Computed values

Calculations on a pair made of a N monovacancy and a C-on-B substitution (V_N–C_B) in h-boron nitride (P6_3/mmc) (expt. lattice, q = 0, sym. Cs) with r2SCAN meta-GGA yield an interatomic distance d_C–N from the defect C, averaged over 2 adjacent N atoms of 1.387 angstrom and a net μ_spin of 0 μ_B.